Calculated properties

Within DFT (r2SCAN), an O atom (bonded to 1 Ga and 2 Zn; 3.92 Å from the defect) at interstitial H (charge -1; as a hydroxyl; nearest metals Zn at 2.2 Å, Zn at 2.4 Å, Zn at 2.5 Å, Zn at 2.6 Å and Zn at 2.7 Å) in a-GaZnO (Ga:Zn = 1:2) (remark: such values missed their lab check; a learned potential made the glass; metals trap two of the electrons, and in HSE06 such forms are almost never as stable as charge +1; includes a lasting rearrangement of the glass) is found to have a C_Q (e²qQ/h) of ¹⁷O of 3.65 MHz and a quadrupole asymmetry parameter η of 0.86.
Within HSE06 on r2SCAN geometries, an O atom (of a hydroxyl; neighbours Ga at 1.96 Å (which has 4 O), Ga at 2.04 Å (5 O); H at 0.966 Å; 0.97 Å from the defect) at interstitial H (charge -1; as a hydroxyl; nearest metals Ga at 2.5 Å, Zn at 2.5 Å, Ga at 2.6 Å, Ga at 2.7 Å and Ga at 2.9 Å) in a-GaZnO (Ga:Zn = 5:1) (remark: such values missed their lab check; a learned potential made the glass; metals trap two of the electrons) is found to have a C_Q (e²qQ/h) of ¹⁷O of -6.51 MHz and a quadrupole asymmetry parameter η of 0.87.